DFT results

hexagonal Eu-In compound EuIn2 (space group P63/mmc)
functional: r²SCAN
reflectance (450 nm): 57 %
reflectance (550 nm): 65 %
reflectance (633 nm): 65 %
reflectance (650 nm): 64 %

tetragonal Pd-Zn-Al compound Pd2ZnAl4 (space group P4/mmm)
functional: r²SCAN
reflectance (450 nm): 59 %
reflectance (550 nm): 53 %
reflectance (633 nm): 48 %
reflectance (650 nm): 48 %

full-Heusler LuPd2Sn
functional: r²SCAN
reflectance (450 nm): 32 %
reflectance (550 nm): 59 %
reflectance (633 nm): 62 %
reflectance (650 nm): 63 %

rhombohedral Sr-Mg-Pd compound Sr3MgPd8 (space group R3m)
functional: r²SCAN
reflectance (450 nm): 50 %
reflectance (550 nm): 54 %
reflectance (633 nm): 59 %
reflectance (650 nm): 60 %

tetragonal In2GaTe4 (indium gallium telluride) (space group I-42m)
functional: r2SCAN+rVV10
reflectance (450 nm): 38 %
reflectance (550 nm): 32 %
reflectance (633 nm): 31 %
reflectance (650 nm): 30 %

rhombohedral Sb3As (space group R-3m)
functional: r2SCAN+rVV10
reflectance (450 nm): 94 %
reflectance (550 nm): 94 %
reflectance (633 nm): 94 %
reflectance (650 nm): 94 %

hexagonal TiPtP (titanium platinum phosphide) (space group P-62m)
functional: r²SCAN
reflectance (450 nm): 48 %
reflectance (550 nm): 51 %
reflectance (633 nm): 53 %
reflectance (650 nm): 52 %

Zr3O (space group P6322)
functional: r²SCAN
reflectance (450 nm): 53 %
reflectance (550 nm): 54 %
reflectance (633 nm): 52 %
reflectance (650 nm): 52 %